Computed values

[r2SCAN meta-GGA] (001)-oriented Sc3NiC4 surface (Immm), terminated by Sc over 2 C: work function φ = 1.93 eV
[r2SCAN meta-GGA] (10-10)-oriented NbFeB surface (P-62m), terminated by Fe over NbFeB: work function φ = 4.08 eV
[r2SCAN meta-GGA] (100)-oriented inverse perovskite Ti3InN surface, terminated by Ti2N over TiIn: work function φ = 3.59 eV
[r2SCAN meta-GGA] B2 MgAg (Pm-3m), (100) surface, ending in Ag over Mg: work function φ = 4.08 eV